Computed values

* beta-technetium trichloride, neutral Cl-on-Tc antisite defect (Cl_Tc), supercell of 32 atoms: rev-vdW-DF2 N(E) within ~0.4 eV of EF 0.700 states/eV per atom